When the reaction CH2* → CH* + H* on Si-terminated CoSi2(111) is calculated with optB88-vdW//rev-vdW-DF2 (remark: not checked against measurements), the ΔE$_{rxn}$ (species adsorbed separately) is 0.84 eV.
We ran harmonic transition-state theory on optB88-vdW//rev-vdW-DF2 on the surface reaction HCOOH_ads → COOH_ads + H_ads on single-crystal Mo(110) (remark: the same calculation in rev-vdW-DF2 missed its lab check on barriers) and found that its 200 °C forward rate constant, log10(k/s⁻¹) is 9.4, its 300 °C forward rate constant, log10(k/s⁻¹) is 10.1, its 400 °C forward rate constant, log10(k/s⁻¹) is 10.7, its log10 of the reverse rate coefficient in s⁻¹ per surface site at 300 °C, for unit coverages of the reacting species is 5.5 and its log10 of the reaction probability per gas-surface collision at 300 °C is 0.0.
We ran HSE06 ΔSCF on r2SCAN geometries on the H interstitial complexed with a Mg atom occupying a Zn lattice site in monoclinic ZnGaInO$_{4}$ (space group P2/m) (Ga and Zn ordered in rows, charge +1, atom: O with 1 H at 0.97 Å, 1 Ga at 1.95 Å, 1 Mg at 2.02 Å and 1 Zn at 2.10 Å, 1.0 Å from the defect) (remark: such values missed their lab check) and found that its O 1s core-level shift relative to the same site in the perfect crystal is 2.45 eV and its ΔE$_{B}$(O 1s) relative to the perfect-crystal O site average is 2.51 eV.
When the second transition state in the aqueous cleavage of the Si-O bond of Si(OH)3-OZr(OH)3 (a cluster model of a silicate of Zr) by H3PO4 (3 further explicit waters, etchant at 1 mol/L, associative path; at this point: Si-O breaks) is calculated with B3LYP-D4/C-PCM, the Si–O(leaving group) distance is 2.326 angstrom and the imaginary frequency (absolute value) is 141 1/cm.